scalar-relativistic LDA run on two-atom system of uncharged He and Xe in free space, lowest electronic state found, classical scattering by the repulsive part of the potential, by centre-of-mass energy (remark: the same calculation in r2SCAN missed its lab check on noble gases' repulsion below 80 eV) finished: MTCS at 100 eV = 2.02 Å², MTCS at 300 eV = 0.992 Å², MTCS at 1000 eV = 0.387 Å², MTCS at 3000 eV = 0.143 Å²